Simulation summary

Formula, Space group, Theory, Lowest q = 0 optical phonon frequency ν_opt (minus sign if imaginary) [cm⁻¹]
Pb4SSe2Te, Pmm2, GFN1-xTB (tight binding), 28.52
Zr2GeSiO8, Cmm2, PBEsol, -32.06